| Formula | Theory | Remark | Result |
|---|---|---|---|
| RuH(PF2)(PF3)2* → RuH(PF3)2* + PF2* on Ru(0001) | harmonic transition-state theory on r2SCAN+rVV10//rev-vdW-DF2 | the same calculation in rev-vdW-DF2 missed its lab check on barriers; the saddle has no imaginary mode on a rigid slab; an earlier saddle may be higher | log10 of the forward rate constant in s⁻¹ at 200 °C 5.6; log10 of the forward rate constant in s⁻¹ at 300 °C 6.9; log10 of the forward rate constant in s⁻¹ at 400 °C 7.9 |
| surface step MoH2* + H* → MoH* + H2* on the (111) face of molybdenum | harmonic transition-state theory on RPBE//rev-vdW-DF2 | - | common logarithm of the rate constant of the forward reaction in s⁻¹ per site, at 200 °C and unit coverages 2.5; common logarithm of the rate constant of the forward reaction in s⁻¹ per site, at 300 °C and unit coverages 4.5; common logarithm of the rate constant of the forward reaction in s⁻¹ per site, at 400 °C and unit coverages 6.0 |